Crystal	System	Method	Remark	Result
amorphous In-Zn oxide (In:Zn = 1:2)	O atom (bonded to 4 Zn; 3.91 Å from the defect) at interstitial H (charge -1; as a hydroxyl; nearest metals Zn at 2.2 Å, Zn at 2.2 Å, Zn at 2.6 Å, In at 2.7 Å and In at 2.9 Å)	DFT-r2SCAN	such values missed their lab check; a learned potential made the glass; it may ionize in a larger cell; metals trap two of the electrons, and in HSE06 such forms are almost never as stable as charge +1	nuclear quadrupole coupling constant C_Q of ¹⁷O -1.92 MHz; electric field gradient asymmetry parameter 0.82
a-InGaZnO (In:Ga:Zn = 3:1:1)	O atom (bonded to 1 In, 1 Ga and 2 Zn at 1.85 to 2.24 Å), no defects, quench #5	HSE06 on r²SCAN geometries	such values missed their lab check; a learned potential made the glass	nuclear quadrupole coupling constant C_Q of ¹⁷O -2.66 MHz
a-InGaZnO (In:Ga:Zn = 3:2:1)	O atom (bonded to 1 In, 2 Ga and 1 Zn at 1.85 to 2.21 Å), no defects, quench #6	HSE06 on r²SCAN geometries	such values missed their lab check; a learned potential made the glass	nuclear quadrupole coupling constant C_Q of ¹⁷O 2.81 MHz
amorphous In2O3	O atom (bonded to 4 In; 3.22 Å from the defect) at an O vacancy (charge +2; the missing O was bonded to 3 In; nearest metals In at 2.0 Å, In at 2.1 Å, In at 2.2 Å, In at 3.4 Å and In at 3.6 Å)	DFT-r2SCAN	such values missed their lab check; a learned potential made the glass; the sign means little, as η is near 1	nuclear quadrupole coupling constant C_Q of ¹⁷O -2.75 MHz; electric field gradient asymmetry parameter 0.91
a-InGaZnO (In:Ga:Zn = 2:1:2)	O atom (bonded to 1 In, 1 Ga and 2 Zn; 3.21 Å from the defect) at an O vacancy holding one H (charge +1; as H on metal; the missing O was bonded to 2 In and 1 Ga; nearest metals In at 2.0 Å, Ga at 2.0 Å, In at 2.1 Å, Ga at 3.2 Å and Zn at 3.6 Å)	LAK on r²SCAN geometries	such values missed their lab check; a learned potential made the glass; includes a lasting rearrangement of the glass	nuclear quadrupole coupling constant C_Q of ¹⁷O 2.30 MHz
a-InGaZnO (In:Ga:Zn = 2:1:1)	O atom (bonded to 2 In and 2 Ga; 2.31 Å from the defect) at interstitial H (charge +1; as a hydroxyl; nearest metals In at 2.5 Å, In at 2.5 Å, Ga at 2.5 Å, Ga at 2.5 Å and In at 2.9 Å)	HSE06 on r²SCAN geometries	such values missed their lab check; a learned potential made the glass	nuclear quadrupole coupling constant C_Q of ¹⁷O -3.22 MHz
amorphous indium gallium oxide with an atomic In:Ga ratio of 1:2	O atom (bonded to 1 In and 3 Ga; 3.80 Å from the defect) at an O vacancy holding two H (charge 0; as two H on metals; the missing O was bonded to 2 Ga; nearest metals Ga at 1.7 Å, Ga at 1.9 Å, Ga at 2.6 Å, In at 3.4 Å and In at 3.5 Å)	DFT-r2SCAN	such values missed their lab check; a learned potential made the glass; includes a lasting rearrangement of the glass	nuclear quadrupole coupling constant C_Q of ¹⁷O -1.85 MHz; electric field gradient asymmetry parameter 0.30
amorphous indium zinc oxide with an atomic In:Zn ratio of 5:1	O atom (bonded to 3 In; 3.42 Å from the defect) at an O vacancy holding two H (charge 0; as two H on metals; the missing O was bonded to 3 In; nearest metals In at 1.8 Å, In at 2.2 Å, In at 2.3 Å, In at 3.1 Å and In at 3.3 Å)	LAK on r²SCAN geometries	such values missed their lab check; a learned potential made the glass; includes a lasting rearrangement of the glass	nuclear quadrupole coupling constant C_Q of ¹⁷O 4.58 MHz
amorphous In-Zn oxide (In:Zn = 1:5)	O atom (bonded to 1 In and 3 Zn at 1.96 to 2.35 Å), defect-free, quenched sample 6	HSE06 on r²SCAN geometries	such values missed their lab check; a learned potential made the glass	nuclear quadrupole coupling constant C_Q of ¹⁷O -1.68 MHz
amorphous indium gallium oxide with an atomic In:Ga ratio of 1:5	O atom (bonded to 3 Ga; 3.68 Å from the defect) at interstitial H (charge -1; as a hydroxyl; nearest metals Ga at 2.3 Å, Ga at 2.6 Å, In at 2.7 Å, Ga at 2.8 Å and Ga at 3.1 Å)	LAK on r²SCAN geometries	such values missed their lab check; a learned potential made the glass; metals trap two of the electrons, and in HSE06 such forms are almost never as stable as charge +1	nuclear quadrupole coupling constant C_Q of ¹⁷O 4.84 MHz
a-InGaZnO (In:Ga:Zn = 4:1:1)	O atom (bonded to 3 In; 3.10 Å from the defect) at an O vacancy holding one H (charge +1; as H on metal; the missing O was bonded to 4 In; nearest metals In at 2.1 Å, In at 2.3 Å, In at 2.5 Å, In at 2.6 Å and Ga at 3.3 Å)	DFT-r2SCAN	such values missed their lab check; a learned potential made the glass	nuclear quadrupole coupling constant C_Q of ¹⁷O 6.10 MHz; electric field gradient asymmetry parameter 0.21
amorphous gallium zinc oxide with an atomic Ga:Zn ratio of 2:1	O atom (bonded to 3 Ga; 2.99 Å from the defect) at an O vacancy (charge 0; the missing O was bonded to 2 Ga and 1 Zn; nearest metals Zn at 1.3 Å, Ga at 1.6 Å, Ga at 2.8 Å, Ga at 3.2 Å and Ga at 3.5 Å)	DFT-r2SCAN	such values missed their lab check; a learned potential made the glass; includes a lasting rearrangement of the glass	nuclear quadrupole coupling constant C_Q of ¹⁷O 5.29 MHz; electric field gradient asymmetry parameter 0.85